Simulation summary

the reaction Rh(Me-amd)(CO)2* → Rh(CO)2* + Me-amd* on Rh(111) precovered with 10.2 O per nm² (1.57 nm² cell, Me-amd: N,N'-dimethylacetamidinate) was studied in harmonic transition-state theory on RPBE//rev-vdW-DF2 (remark: DFT didn't follow the whole path; may be too fast, as any rise to the separated fragments isn't counted), where its log10 of the reactive sticking probability at 300 °C, assuming no blocking by the layer equals -27.6.
the reaction IrF6* → IrF5* + F* on Ir(211) precovered with 7.3 O per nm² (1.09 nm² cell) was studied in harmonic transition-state theory on r2SCAN+rVV10//rev-vdW-DF2 (remark: the same calculation in rev-vdW-DF2 missed its lab check on clean surfaces' barriers; the layer rearranges into a higher form than its reference, and a lower one may exist; any barrier to entering the layer is left out; may be too fast, as any rise to the separated fragments isn't counted), where its log10 of the reactive sticking probability at 300 °C, assuming no blocking by the layer equals 0.0.
the reaction Mo((CH3)3CN)2(N(CH3)2)2* → Mo((CH3)3CN)2(CH3NCH2)(N(CH3)2)* + H* on Mo(321) precovered with 3.0 N(CH3)2 per nm² (in-plane cell area 1.67 nm²) was studied in harmonic transition-state theory on optB88-vdW//rev-vdW-DF2 (remark: the same calculation in rev-vdW-DF2 missed its lab check on clean surfaces' barriers; any barrier to entering the layer is left out; may be too fast, as any rise to the separated fragments isn't counted; further bonds break past the saddle), where its log10 of the reactive sticking probability at 300 °C, assuming no blocking by the layer equals -16.6.
the reaction RhCl3* → RhCl2* + Cl* on Si-terminated MnP-type RhSi(011) (axes b < a < c) precovered with 12.6 Si per nm² (1.58 nm² cell) was studied in harmonic transition-state theory on RPBE//rev-vdW-DF2 (remark: the surface itself rearranges; the layer rearranges into a higher form than its reference, and a lower one may exist; the search may have missed a lower arrangement of the layer; only an estimate, as no saddle converged; may be too fast, as any rise to the separated fragments isn't counted), where its common logarithm of the reaction probability per molecule striking the surface from the gas at 300 °C equals 0.0.
the reaction RuO4* → RuO3* + O* on Ru(10-15) precovered with 8.9 CO per nm² (1.35 nm² cell) was studied in harmonic transition-state theory on RPBE//rev-vdW-DF2 (remark: the barrier may be too high, as the path starts above the reactants' lowest state; the layer rearranges into a higher form than its reference, and a lower one may exist; the search may have missed a lower arrangement of the layer; the saddle is mainly another motion than the bond's breaking; may be too fast, as any rise to the separated fragments isn't counted), where its log10 of the reactive sticking probability at 300 °C, assuming no blocking by the layer equals -3.3.
the reaction Ti(CH3)2Cp2* → Ti(cyclo[CCHCHCHCH])(CH3)2(Cp)* + H* on Si-terminated C54-TiSi2(111) precovered with 13.2 H per nm² (in-plane cell area 1.82 nm²) was studied in harmonic transition-state theory on r2SCAN+rVV10//rev-vdW-DF2 (remark: the same calculation in rev-vdW-DF2 missed its lab check on clean surfaces' barriers; the layer has a lower arrangement that the search missed; the surface itself rearranges; counts from the reactant's rearranged layer; the top may be too high, as its layer is in a higher form than the reactant's; the search may have missed a lower arrangement of the layer; may include a further rebuilding of the surface; may be too fast, as any rise to the separated fragments isn't counted), where its log10 of the reactive sticking probability at 300 °C, assuming no blocking by the layer equals -13.8.
Within harmonic transition-state theory on RPBE//rev-vdW-DF2, NbCl5* → NbCl4* + Cl* over Si-terminated NbSi2(10-12) in the presence of 6.5 CH3 per nm² (in-plane cell area 1.53 nm²) (remark: the surface itself rearranges; the layer rearranges into a higher form than its reference, and a lower one may exist; may include a further rebuilding of the surface; getting through the layer probably has a higher barrier; may be too fast, as any rise to the separated fragments isn't counted) is found to have a log10 of the reactive sticking probability at 300 °C, assuming no blocking by the layer of -34.0.
Within harmonic transition-state theory on r2SCAN+rVV10//rev-vdW-DF2, H loss from AlH(CH3)2* to give Al(CH3)2* and H* on the Al-terminated (110) facet of Al3Ta already carrying 5.7 I adatoms per nm² (in-plane cell area 1.4 nm²) (remark: the same calculation in rev-vdW-DF2 missed its lab check on clean surfaces' barriers; any barrier to entering the layer is left out) is found to have a log10 of the reactive sticking probability at 300 °C, assuming no blocking by the layer of 0.0.
the reaction SiCl4* → SiCl3* + Cl* on Si-terminated Mo3Si(110) precovered with 16.3 O per nm² (1.35 nm² cell) was studied in harmonic transition-state theory on RPBE//rev-vdW-DF2 (remark: the barrier may be too high, as the path starts above the reactants' lowest state; the surface itself rearranges; counts from the reactant's rearranged layer; the top may be too high, as its layer is in a higher form than the reactant's; the search may have missed a lower arrangement of the layer; may include a further rebuilding of the surface; the barrier may be too low, as DFT didn't follow the whole path; a lower path may have been missed; may be too fast, as any rise to the separated fragments isn't counted), where its log10 of the reactive sticking probability at 300 °C, assuming no blocking by the layer equals -21.4.
the Ni(CH2CHCH2)2* → Ni(CH2CHCH2)* + CH2CHCH2* step on a mixed Al/Ni-terminated NiAl(110) slab carrying 10.7 co-adsorbed H per nm² (in-plane cell area 0.94 nm²) was studied in harmonic transition-state theory on RPBE//rev-vdW-DF2 (remark: the layer rearranges into a higher form than its reference, and a lower one may exist; may be too fast, as any rise to the separated fragments isn't counted), where its log10 of the reactive sticking probability at 300 °C, assuming no blocking by the layer equals -12.2.
Within harmonic transition-state theory on RPBE//rev-vdW-DF2, the reaction AlI3* → AlI2* + I* on Al-terminated γ-TiAl(110) precovered with 4.4 N(CH3)2 per nm² (in-plane cell area 1.37 nm²) (remark: the saddle has no imaginary mode on a rigid slab; the layer rearranges into a higher form than its reference, and a lower one may exist; any barrier to entering the layer is left out; may be too fast, as any rise to the separated fragments isn't counted) is found to have a log10 of the reactive sticking probability at 300 °C, assuming no blocking by the layer of -27.5.
Within harmonic transition-state theory on RPBE//rev-vdW-DF2, the reaction Ru(acac)2(CO)2* → Ru(acac)(CO)2* + acac* on Al-terminated RuAl(100) precovered with 1.9 CH3CH(CH2)CH3 per nm² (1.61 nm² cell, acac: acetylacetonate) (remark: any barrier to entering the layer is left out; may be too fast, as any rise to the separated fragments isn't counted) is found to have a log10 of the reactive sticking probability at 300 °C, assuming no blocking by the layer of -0.5.
Within harmonic transition-state theory on rev-vdW-DF2, the decomposition of surface-bound SiH2I2 to surface-bound SiHI2 and H on Si-terminated PtSi(011) (b < a < c) bearing an Pt precoverage of 17.7 per nm² (in-plane cell area 1.58 nm²) (remark: this method missed its lab check on clean surfaces' barriers; the saddle is mainly another motion than the bond's breaking) is found to have a common logarithm of the reaction probability per molecule striking the surface from the gas at 300 °C of 0.0.
Within harmonic transition-state theory on RPBE//rev-vdW-DF2, Co(CO)3(NO)* → Co(CO)2(NO)* + CO* on Co(0001) (remark: the barrier may be far too high, as the top wasn't joined to the reactant; it probably has a faster way to split; no saddle, as the path falls straight to the products) is found to have a common logarithm of the reaction probability per molecule striking the surface from the gas at 300 °C of -6.1.
the reaction AlCl3* → AlCl2* + Cl* on Al/Sc-terminated Al3Sc(111) precovered with 2.5 acac per nm² (2.03 nm² cell, acac: acetylacetonate) was studied in harmonic transition-state theory on rev-vdW-DF2 (remark: this method missed its lab check on clean surfaces' barriers; the barrier may be too high, as the path starts above the reactants' lowest state; may be too fast, as any rise to the separated fragments isn't counted), where its log10 of the reactive sticking probability at 300 °C, assuming no blocking by the layer equals 0.0.
the decomposition of surface-bound IrCl3 to surface-bound IrCl2 and Cl on Si-terminated IrSi(011) (b < a < c) bearing an H precoverage of 12.7 per nm² (in-plane cell area 1.57 nm²) was studied in harmonic transition-state theory on rev-vdW-DF2 (remark: this method missed its lab check on clean surfaces' barriers; the barrier may be too high, as the path starts above the reactants' lowest state; no saddle, and the path may rise further; may be too fast, as any rise to the separated fragments isn't counted), where its log10 of the reactive sticking probability at 300 °C, assuming no blocking by the layer equals 0.0.
Within harmonic transition-state theory on RPBE//rev-vdW-DF2, the surface reaction MoF6* → MoF5* + F* on silicon-terminated tetragonal MoSi2(112) precovered with 6.5 CH3/nm² (in-plane cell area 1.24 nm²) (remark: the layer has a lower arrangement that the search missed; the saddle has no imaginary mode on a rigid slab; the surface itself rearranges; the layer rearranges into a higher form than its reference, and a lower one may exist; may include a further rebuilding of the surface; any barrier to entering the layer is left out; the saddle is mainly another motion than the bond's breaking; may be too fast, as any rise to the separated fragments isn't counted) is found to have a log10 of the reactive sticking probability at 300 °C, assuming no blocking by the layer of -9.1.
the reaction Ni(CH2CHCH2)2* → Ni(CH2CHCH2)* + CH2CHCH2* on Si-terminated NiSi2(111) precovered with 5.2 CH2CHCH2 per nm² (in-plane cell area 1.15 nm²) was studied in harmonic transition-state theory on RPBE//rev-vdW-DF2 (remark: the layer has a lower arrangement that the search missed; the layer rearranges into a higher form than its reference, and a lower one may exist; the search may have missed a lower arrangement of the layer; any barrier to entering the layer is left out; may be too fast, as any rise to the separated fragments isn't counted), where its log10 of the reactive sticking probability at 300 °C, assuming no blocking by the layer equals -27.0.
Within harmonic transition-state theory on rev-vdW-DF2, the reaction Rh(CH2CHCH2)(CO)2* → Rh(CH2CHCH2)(CO)* + CO* on Al/Rh-terminated RhAl(110) precovered with 15.8 Rh per nm² (1.01 nm² cell) (remark: this method missed its lab check on clean surfaces' barriers; may be too fast, as any rise to the separated fragments isn't counted) is found to have a common logarithm of the reaction probability per molecule striking the surface from the gas at 300 °C of 0.0.
Within harmonic transition-state theory on optB88-vdW//rev-vdW-DF2, the reaction Cu(P(CH3)3)(acac)* → Cu(P(CH3)3)* + acac* on Al-terminated θ-CuAl2(001) precovered with 21.9 Cu per nm² (1.83 nm² cell, acac: acetylacetonate) (remark: the same calculation in rev-vdW-DF2 missed its lab check on clean surfaces' barriers; the saddle has no imaginary mode on a rigid slab; the surface itself rearranges; counts from the reactant's rearranged layer; the layer is metastable; may be too fast, as any rise to the separated fragments isn't counted) is found to have a common logarithm of the reaction probability per molecule striking the surface from the gas at 300 °C of 0.0.
Within harmonic transition-state theory on optB88-vdW//rev-vdW-DF2, the reaction Si2H6* → 2 SiH3* on Ni/Si-terminated NiSi(111) precovered with 1.9 (EtCp) per nm² (in-plane cell area 1.54 nm²) (remark: the same calculation in rev-vdW-DF2 missed its lab check on clean surfaces' barriers; the barrier may be far too high, as the top wasn't joined to the reactant; any barrier to entering the layer is left out; no saddle, as the path falls straight to the products) is found to have a log10 of the reactive sticking probability at 300 °C, assuming no blocking by the layer of -6.5.
SiH2I2* → SiH2I* + I* over Si-terminated TaSi2(10-12) in the presence of 7.9 CH3 per nm² (in-plane cell area 1.53 nm²) was studied in harmonic transition-state theory on optB88-vdW//rev-vdW-DF2 (remark: the same calculation in rev-vdW-DF2 missed its lab check on clean surfaces' barriers; the layer has a lower arrangement that the search missed; the surface itself rearranges; a lower path, on which other bonds change too, may exist; the barrier may be too low, as DFT didn't follow the whole path), where its log10 of the reactive sticking probability at 300 °C, assuming no blocking by the layer equals -17.8.
Within harmonic transition-state theory on rev-vdW-DF2, Si3H8* dissociation into SiH3SiH2SiH2* and H* on the Si-terminated (112) surface of tetragonal WSi2 with 6.4 preadsorbed Br atoms per nm² (in-plane cell area 1.24 nm²) (remark: this method missed its lab check on clean surfaces' barriers; the layer has a lower arrangement that the search missed; the surface itself rearranges; the layer rearranges into a higher form than its reference, and a lower one may exist; the saddle is mainly another motion than the bond's breaking) is found to have a log10 of the reactive sticking probability at 300 °C, assuming no blocking by the layer of -11.0.
NH3* → NH2* + H* on I-precovered Al/Co-terminated CoAl(110) (3.3 I/nm²) (in-plane cell area 0.91 nm²) was studied in harmonic transition-state theory on rev-vdW-DF2 (remark: this method missed its lab check on clean surfaces' barriers; any barrier to entering the layer is left out), where its log10 of the reactive sticking probability at 300 °C, assuming no blocking by the layer equals -1.4.